Simulation summary

Within HSE06-D3(BJ)//r²SCAN+rVV10 with a ωB97M-V cluster correction, the etch step (*N)Si(OH)3 + H2O(g) → *NH + Si(OH)4(g) (H2O breaking the last Si-N back bond; once the site has reacted with 2 H2O) on β-Si3N4(0001) with a mixed termination of 6.0 OH nm⁻² and 6.0 NH nm⁻² (supercell cross-section 1.50 nm²) (remark: r2SCAN+rVV10 missed its lab check on barriers; the reference surface relaxed to a lower form; the surface is metastable, as it has a lower form) is found to have a reaction barrier measured from the adsorbed initial state of 2.00 eV, a transition-state energy minus the sum of the isolated reactant energies of 1.40 eV and an E(TS) − E(adsorbed products) of 2.52 eV. Within r²SCAN+rVV10, the reaction O-Sc(C5H5)2* + H2O → O-Sc(C5H5)(OH)* + CpH (co-reactant's ligand exchange; following O-H* + ScCp3 → O-Sc(C5H5)2* + CpH; the grafted Sc is bonded to one O and one OH of the surface) on (101)-oriented alpha-cristobalite SiO2 with a silanol number of 4.9 OH/nm2 (all single silanols) (slab area 1.63 nm² per cell) (remark: this method missed its lab check on barriers) is found to have a ΔE‡ relative to the adsorbed reactants of 1.02 eV, an energy of the activated complex with the isolated reactants taken as zero of -0.10 eV and an E(TS) − E(adsorbed products) of 0.44 eV.